Q: What does optB88-vdW//rev-vdW-DF2 give for HCO adsorbed on Rh(111) with an F precoverage of 11.9 nm⁻² (1.01 nm² surface supercell) (remark: the same calculation in rev-vdW-DF2 missed its lab check on clean surfaces; an adsorbed state may be short-lived)?
A: The E_form (ref. CH4(g), H2O(g), H2(g)) is 1.96 eV and the ΔE_ads relative to the clean surface (positive = weaker adsorption) is 0.78 eV.